Calculated properties

Au1 Co1 Ir10 (C2/m) by TPSS (remark: doubtful: it includes the strain energy of another functional's geometry) => mixing enthalpy with respect to Cmmm Ir<sub>5</sub>Au and Cmmm Ir<sub>5</sub>Co 23.77 meV per atom